PBE+D3(BJ) gives ordered GaTe0.25Se0.75 [P2/m, No. 10] a harmonic mean of the directional hole effective masses of 0.183 m₀.

PBEsol predicts that TiOHCl [Pmm2, No. 25] ((001) in-plane biaxial strain of +1.6%) has an a-axis length of 3.012 angstrom, a b-axis length of 3.035 angstrom, a cell parameter along the c axis of 5.374 angstrom, a crystallographic density Dx of 3.391 g/cm3, a mean distance to the closest neighbouring atom of 1.647 angstrom and a shortest H–neighbor distance in the first coordination shell of 0.995 angstrom.